Computed values

## LiC (Cmcm, #63)
isotropic Eliashberg theory in PBEsol results
Tc (isotropic Migdal–Eliashberg): 8.3 K

## SrAlSi (P63/mmc, #194)
isotropic Eliashberg theory in PBEsol results
Tc (isotropic Migdal–Eliashberg): 2.6 K
measured: SrAlSi (phase not stated): superconducting temperature 5.1 K